DFT results

Ni₄SrP₂, (001)-oriented film, thickness ≈ 9 Å, indices referred to the ordered cell, Ca substituted for the outermost Sr by HSE06 hybrid DFT => computed VBM–CBM gap 0.00 eV
GaNi₄Y₄ (space group C2/m, #12) by HSEsol => average DOS within approximately ±0.4 eV of the Fermi level 0.616 states/eV per atom
IrBa₄O₆ (space group R3̄c, #167), indium-on-iridium substitution, substituted fraction x = 1/4 by r2SCAN meta-GGA => net spin magnetic moment per cell 4 μ_B, largest local spin magnetic moment μ_spin 0.686 μ_B
MoW₂N₃ (space group P6̄m2, #187) by AM05 => average DOS within approximately ±0.4 eV of the Fermi level 0.517 states/eV per atom
MnCs₃Cl₅ (space group I4/mcm, #140), neutral chlorine monovacancy (next to 6 Cs), supercell of 36 atoms by r²SCAN+rVV10 => net spin magnetic moment per cell 19 μ_B, largest local spin magnetic moment μ_spin 4.326 μ_B
Zn₂Ir₄TiHf (space group I4̄m2, #119) by TM => computed VBM–CBM gap 0.00 eV
Ba4S3O (space group P-43m) by DFT (PBEsol) (remark: doubtful) => direction-averaged hole mass m_h (harmonic mean) 2.862 m_0
Mo₄S₇Te (space group Cm, #8), neutral sulfur monovacancy (site 4 of 7), relative to the pure elements, supercell of 24 atoms by rVV10 => formation energy E_f 2.99 eV